First-principles data

* gaseous ZnCl(OH), name: chloro(hydroxo)zinc: B2GP-PLYP-D3(BJ)//ωB97X-D3(BJ) (remark: not checked against measurements) vertical ionization energy 11.43 eV, adiabatic ionization energy 11.14 eV, adiabatic electron affinity 0.66 eV, anion vertical detachment energy 2.09 eV
* K + Fe system (two neutral atoms in free space), lowest electronic state found, unrestricted calculation: scalar-relativistic r²SCAN expectation value of S² (0.2 Å apart) 0.75, expectation value of S² (0.25 Å apart) 0.75, expectation value of S² (0.3 Å apart) 0.76, expectation value of S² (0.35 Å apart) 0.76, expectation value of S² (0.4 Å apart) 0.76, expectation value of S² (0.45 Å apart) 0.76